Simulation summary

Pb$_2$Pt [I4/mcm], Bi atom occupying a Pb lattice site (Bi$_{\mathrm{Pb}}$), substituted fraction x = 1/16 / HSE06 / near-Fermi-level density of states (DOS, window half-width ≈ 0.4 eV) 0.409 states/eV per atom
TaNbW4Mo2 [P-4m2] / r2SCAN / near-Fermi-level density of states (DOS, window half-width ≈ 0.4 eV) 0.417 states/eV per atom